Task: estimate the DFT (r2SCAN) result for intermetallic MgIr<sub>2</sub> [P6<sub>3</sub>/mmc].
Answer: flat-surface solar absorptance 37 %, Q<sub>LSP</sub> (−ε′/ε″) at 633 nm 0.01, R(633 nm) 60 %, visible light transmittance of a film 10 nm thick 13 %, reflectance contrast between polarisations at 633 nm 13 points and principal plasma energy ratio ħω_p,mid/ħω_p,max 1

Task: estimate the DFT (r2SCAN) result for ullmannite-type PdSbS.
Answer: flat-surface solar absorptance 51 % and visible light transmittance of a film 200 nm thick 0.0 %

Q: What does r2SCAN+rVV10 give for maslovite (BiPtTe)?
A: The flat-surface solar absorptance is 45 %.

Task: estimate the r2SCAN+rVV10 result for CsTaTe3 [P63/mmc].
Answer: flat-surface solar absorptance 64 %, Q<sub>LSP</sub> (−ε′/ε″) at 633 nm 0.00, R(633 nm) 36 %, visible light transmittance of a film 10 nm thick 59 % and reflectance contrast between polarisations at 633 nm 34 points

Q: What does DFT (r2SCAN) give for AlB2-type magnesium diboride [P6/mmm]?
A: The flat-surface solar absorptance is 27 %, the Q<sub>LSP</sub> (−ε′/ε″) at 633 nm is 1.34, the R(633 nm) is 69 % and the visible light transmittance of a film 10 nm thick is 61 %.

Q: What does DFT (r2SCAN) give for Mg5Pd [P4/mmm]?
A: The flat-surface solar absorptance is 12 %, the Q<sub>LSP</sub> (−ε′/ε″) at 532 nm is 3.10, the R(532 nm) is 87 % and the visible light transmittance of a film 10 nm thick is 31 %.

Q: What does DFT (r2SCAN) give for intermetallic CaMgPb<sub>2</sub> [Fm-3m]?
A: The flat-surface solar absorptance is 21 %, the Q<sub>LSP</sub> (−ε′/ε″) at 555 nm is 1.42, the R(555 nm) is 67 %, the visible light transmittance of a film 10 nm thick is 56 %, the reflectance contrast between polarisations at 555 nm is 0 points and the principal plasma energy ratio ħω_p,mid/ħω_p,max is 1.

Q: What does DFT (r2SCAN) give for Pd6AlSe2 [I4mm]?
A: The flat-surface solar absorptance is 37 %, the Q<sub>LSP</sub> (−ε′/ε″) at 633 nm is 0.40, the R(633 nm) is 66 %, the visible light transmittance of a film 10 nm thick is 23 %, the reflectance contrast between polarisations at 633 nm is 0 points and the principal plasma energy ratio ħω_p,mid/ħω_p,max is 1.

Q: What does DFT (r2SCAN) give for intermetallic BaPd<sub>2</sub>Al<sub>2</sub> [I4/mmm]?
A: The flat-surface solar absorptance is 29 %, the Q<sub>LSP</sub> (−ε′/ε″) at 633 nm is 1.27, the R(633 nm) is 75 %, the visible light transmittance of a film 10 nm thick is 39 %, the reflectance contrast between polarisations at 633 nm is 1 points and the principal plasma energy ratio ħω_p,mid/ħω_p,max is 1.

Task: estimate the DFT (r2SCAN) result for Sn2SbTe [R-3m].
Answer: flat-surface solar absorptance 26 %, Q<sub>LSP</sub> (−ε′/ε″) at 250 nm 1.09, R(250 nm) 52 %, visible light transmittance of a film 10 nm thick 12 % and reflectance contrast between polarisations at 250 nm 6 points

Task: estimate the DFT (r2SCAN) result for intermetallic BaInAl<sub>3</sub> [I4mm].
Answer: flat-surface solar absorptance 40 %, Q<sub>LSP</sub> (−ε′/ε″) at 250 nm 1.32, R(250 nm) 66 %, visible light transmittance of a film 10 nm thick 13 %, reflectance contrast between polarisations at 250 nm 4 points and principal plasma energy ratio ħω_p,mid/ħω_p,max 1

Q: What does DFT (r2SCAN) give for nickel diantimonide [Pa-3]?
A: The flat-surface solar absorptance is 36 %, the Q<sub>LSP</sub> (−ε′/ε″) at 633 nm is 0.05, the R(633 nm) is 66 %, the visible light transmittance of a film 10 nm thick is 11 %, the reflectance contrast between polarisations at 633 nm is 0 points and the mean interband contribution to Im ε between 800 and 2500 nm is 44.8.